Calculated properties

Compound	Symmetry	Case	Theory	ΔE vs. the undeformed cell [meV per atom]	Average in-plane stress (tensile positive) [GPa]
CaIn₂O₆Sn	R3, #146	(101̄0) biaxial strain, ε = +0.75%	DFT-r2SCAN	1.068	1.746